A neutral S vacancy in In2TeS4 in I4/m (28-atom cell) was studied in HSE06, where its calculated widest gap in the density of states around EF equals 2.125 eV and its calculated HOMO-LUMO gap equals 2.125 eV.